DFT results

orthorhombic Ba$_{2}$AuGa$_{3}$ (Fmmm)
functional: r2SCAN
compression modulus: 44 GPa

hexagonal Sc$_{6}$GaAs$_{2}$ (P$\bar{6}$2m)
functional: r2SCAN
T$_{C}$: 690 K
T$_{MF}$: 1010 K
θ$_{CW}$: 980 K
bandwidth of the spin-wave dispersion: 1060 meV

MgIrNbO6 (P42nm)
functional: r2SCAN
per-atom electron population of the occupied Ir(5d) states: 6.3
normalized first moment of the occupied Ir 5d projected density of states about the VBM: -4.24 eV
per-atom electron population of the occupied Nb(4d) states: 2.5
normalized first moment of the occupied Nb 4d projected density of states about the VBM: -4.84 eV
per-atom electron population of the occupied O(2p) states: 4.9
normalized first moment of the occupied O 2p projected density of states about the VBM: -3.73 eV

monoclinic C$_{11}$H$_{8}$N$_{4}$ (P2$_{1}$/m)
functional: r2SCAN+rVV10
effective mass of electrons: 1.40 mₑ

monoclinic Tl$_{3}$CeAc$_{2}$Se$_{6}$ (C2/m)
functional: r2SCAN+rVV10
spacing between the uppermost valence band and the next one of like spin: 0.67 eV
energy distance to the opposite-spin VBM: 0.63 eV

tetragonal Ca$_{4}$Al$_{2}$N (I4$_{1}$/amd)
functional: r2SCAN
optical absorption per unit volume of a small spherical particle in water between 400 and 700 nm: 17 μm²/μm³
optical absorption per unit volume of a small spherical particle in water between 700 and 1350 nm: 5.3 μm²/μm³

hexagonal LaNi$_{2}$Rh$_{3}$ (P6/mmm)
functional: r2SCAN
per-atom electron population of the occupied Rh(4d) states: 8.3
Rh 4d-band center vs. E$_{F}$ (occupied states): -2.58 eV

tetragonal CaRhGa (P4/nmm)
functional: r2SCAN
ε$_{2}$ at 0.5 eV excluding the intraband (Drude) term: 16
ε$_{2}$ at 0.75 eV excluding the intraband (Drude) term: 31
ε$_{2}$ at 1 eV excluding the intraband (Drude) term: 59
ε$_{2}$ at 1.25 eV excluding the intraband (Drude) term: 32
ε$_{2}$ at 1.5 eV excluding the intraband (Drude) term: 23
ε$_{2}$ at 2 eV excluding the intraband (Drude) term: 16

monoclinic GeAsTe$_{3}$ (P2$_{1}$/m)
functional: r2SCAN+rVV10
worst-axis resistivity scaling figure of merit ρ$_{0}$ × λ: 69.8 ×10⁻¹⁶ Ω m²

tetragonal LaPt$_{2}$Zn$_{9}$ (I4$_{1}$/amd)
functional: r2SCAN
optical absorption per unit volume of a small spherical particle in water between 400 and 700 nm: 17 μm²/μm³
optical absorption per unit volume of a small spherical particle in water between 700 and 1350 nm: 3.9 μm²/μm³

Eu1 P1 Rb1 Se4 (P2₁/m)
functional: r2SCAN+rVV10
average partial charge on rubidium by Bader partitioning: 0.83 e
average partial charge on europium by Bader partitioning: 1.50 e
average partial charge on phosphorus by Bader partitioning: 0.53 e
average partial charge on selenium by Bader partitioning: -0.71 e

orthorhombic Sc$_{2}$ZrCo (Pnma)
functional: r2SCAN
worst-axis resistivity scaling figure of merit ρ$_{0}$ × λ: 31.0 ×10⁻¹⁶ Ω m²

tetragonal ScRu$_{2}$IrC (P4/mmm)
functional: r2SCAN
ε$_{2}$ at 3 eV excluding the intraband (Drude) term: 27
ε$_{2}$ at 5 eV excluding the intraband (Drude) term: 11

trigonal MgVAsO$_{6}$ (P$\bar{3}$1c)
functional: r2SCAN
ratio of bulk to shear moduli (K/G): 1.99
longitudinal sound velocity: 7.35 km s⁻¹
transverse sound velocity: 4.03 km s⁻¹
average sound velocity: 4.49 km s⁻¹
Θ$_{D}$: 618 K
lower limit of lattice thermal conductivity: 1.8 W/(m K)

monoclinic ordered Sr$_{0.25}$Ca$_{0.75}$VO$_{3}$ (Pm)
functional: r2SCAN+U
ratio of bulk to shear moduli (K/G): 1.88
longitudinal sound velocity: 8.24 km s⁻¹
transverse sound velocity: 4.59 km s⁻¹
average sound velocity: 5.12 km s⁻¹
Θ$_{D}$: 685 K
lower limit of lattice thermal conductivity: 2.0 W/(m K)

triclinic C$_{30}$H$_{37}$NO$_{6}$ (P1)
functional: r2SCAN+rVV10
per-atom electron population of the occupied C(2p) states: 2.8
normalized first moment of the occupied C 2p projected density of states about the VBM: -5.21 eV
per-atom electron population of the occupied H(1s) states: 0.7
normalized first moment of the occupied H 1s projected density of states about the VBM: -5.41 eV
per-atom electron population of the occupied O(2p) states: 4.4
normalized first moment of the occupied O 2p projected density of states about the VBM: -4.33 eV

tetragonal YRu$_{2}$Al$_{2}$B (P4/mmm)
functional: r2SCAN
interband ε$_{2}$ averaged over 800–2500 nm: 25

SrNiRhAl5 (Imm2)
functional: r2SCAN
ε$_{2}$ at 3 eV excluding the intraband (Drude) term: 10
ε$_{2}$ at 5 eV excluding the intraband (Drude) term: 6.5

TiSe2I2 (P-1)
functional: r2SCAN+rVV10
E_above_hull: 22 meV per atom
cohesive energy E$_{c}$: 3.44 eV/atom
calculated density: 5.09 g/cm3
E$_{form}$ (SOC): -0.789 eV/atom

orthorhombic VFe$_{3}$Ga (Cmcm)
functional: r2SCAN
per-atom electron population of the occupied V(3d) states: 3.9
V 3d-band center vs. E$_{F}$ (occupied states): -2.34 eV
per-atom electron population of the occupied Fe(3d) states: 6.8
Fe 3d-band center vs. E$_{F}$ (occupied states): -2.72 eV
per-atom electron population of the occupied Ga(4s) states: 1.3
Ga 4s-band center vs. E$_{F}$ (occupied states): -7.83 eV

stannite Cu$_{2}$HgGeS$_{4}$ (I$\bar{4}$2m)
functional: HSE06
calculated direct band gap: 1.09 eV
calculated band-gap energy (incl. SOC): 1.08 eV
calculated lowest direct energy gap with spin–orbit effects: 1.08 eV
experimental value: Cu2HgGeS4 (high-temperature orthorhombic, Pmn21): band gap 1.6 eV

trigonal KMnVCl$_{6}$ (P312)
functional: r2SCAN+U+rVV10
modulus of the manganese nuclear quadrupole coupling e²Qq/h: 6.35 MHz
highest Mn NQR frequency: 1.90 MHz
electric field gradient V$_{zz}$ at V: 7.58 ×10²¹ V/m²
asymmetry parameter of the electric field gradient at V: 0.00
modulus of the vanadium nuclear quadrupole coupling e²Qq/h: 9.53 MHz
highest V NQR frequency: 2.04 MHz

tetragonal Pd$_{5}$SnAs (P4/mmm)
functional: r2SCAN
calculated band-gap energy (incl. SOC): 0.00 eV

orthorhombic C$_{5}$H$_{4}$Cl$_{2}$N$_{2}$O (Pna2$_{1}$)
functional: r2SCAN+rVV10
per-atom electron population of the occupied C(2p) states: 2.4
normalized first moment of the occupied C 2p projected density of states about the VBM: -5.26 eV
per-atom electron population of the occupied H(1s) states: 0.7
normalized first moment of the occupied H 1s projected density of states about the VBM: -4.75 eV
per-atom electron population of the occupied O(2p) states: 4.2
normalized first moment of the occupied O 2p projected density of states about the VBM: -3.72 eV

tetragonal Ba$_{2}$CoRuO$_{6}$ (I4/mmm)
functional: r2SCAN+U
modulus of the cobalt nuclear quadrupole coupling e²Qq/h: 80.0 MHz
highest Co NQR frequency: 16.0 MHz
electric field gradient V$_{zz}$ at Ru: -7.16 ×10²¹ V/m²
asymmetry parameter of the electric field gradient at Ru: 0.08
modulus of the ruthenium nuclear quadrupole coupling e²Qq/h: 79.6 MHz
highest Ru NQR frequency: 23.9 MHz

orthorhombic La$_{4}$O$_{4}$Te$_{3}$ (Amm2)
functional: r2SCAN with spin–orbit coupling
spin splitting of the valence band: 37 meV
spin-splitting coefficient α$_{VB}$: 1.2 eV Å
spin splitting of the conduction band: 0.00 meV
spin-splitting strength α in the conduction band: 0.25 eV Å

monoclinic Fr$_{2}$Hg$_{2}$F$_{7}$ (C2/m)
functional: r2SCAN
per-atom electron population of the occupied Hg(5d) states: 9.7
Hg 5d-band center vs. E$_{F}$ (occupied states): -5.00 eV
per-atom electron population of the occupied F(2p) states: 5.7
F 2p-band center vs. E$_{F}$ (occupied states): -2.55 eV

monoclinic Ca$_{2}$PdScO$_{6}$ (P2$_{1}$/c)
functional: r2SCAN
stiffness coefficient c$_{46}$: 0.6 GPa

Rb2MnSc2S6 (C2/m)
functional: r2SCAN
effective mass of electrons: 3.80 mₑ

tetragonal Ca$_{2}$Ir$_{3}$PdGa$_{4}$ (P$\bar{4}$m2)
functional: r2SCAN
per-atom electron population of the occupied Ir(5d) states: 8.3
Ir 5d-band center vs. E$_{F}$ (occupied states): -2.52 eV
per-atom electron population of the occupied Pd(4d) states: 9.3
Pd 4d-band center vs. E$_{F}$ (occupied states): -3.49 eV
per-atom electron population of the occupied Ga(4s) states: 1.2
Ga 4s-band center vs. E$_{F}$ (occupied states): -6.97 eV

hexagonal Sr$_{2}$Pd$_{6}$P$_{3}$ (P$\bar{6}$2m)
functional: r2SCAN
optical absorption per unit volume of a small spherical particle in water between 400 and 700 nm: 17 μm²/μm³
optical absorption per unit volume of a small spherical particle in water between 700 and 1350 nm: 5.5 μm²/μm³

tetragonal Ta$_{4}$MoRh (P4/mmm)
functional: r2SCAN
atomic volume: 16.8 Å3/atom